First-principles data

Formula  Space group  System  Method  Remark  Result
CoGa2Al6  Immm  -  PBEsol+DMFT  -  largest persistent d-electron local moment in the paramagnet 0.047 Bohr magnetons; highest instantaneous on-site magnetic moment of the d electrons 1.292 Bohr magnetons; mass enhancement m*/m 1.050
B4P3As  P3m1  (11-20) surface, 4.8 Å film  DFT-LDA  doubtful: it includes the strain energy of another functional's geometry  E_surf 1.98 J m⁻²